{"compound": "unimolecular decomposition of SnCl2I(g) to SnClI(g) and Cl(g)", "method": "ωB97M-V//ωB97X-D3(BJ)", "remark": "not checked against measurements", "bond dissociation energy at 0 K [eV]": 2.01}